{"formula": "H-covered 3C-SiC(001) 2×1 surface", "case": "reaction SiHCl(g) + H* → SiH2Cl* (insertion in a surface bond) at a surface Si atom, lateral cell area of 1.52 nm²", "xc": "r2SCAN+rVV10", "new Si-Si bond length in the product [Å]": 2.33, "d(Si-H) of the new bond, product [Å]": 1.49}